Calculated properties

V2C (Pnma)
functional: r2SCAN
theoretical density: 5.85 g/cm3
energy above the convex hull of competing phases: -63 meV/atom
E_coh per atom: 6.22 eV atom⁻¹
total density of states (TDOS) at E_F: 0.27 per eV per atom
observed: V2C (phase not stated): density = 5.665 g/cm³ (X-ray)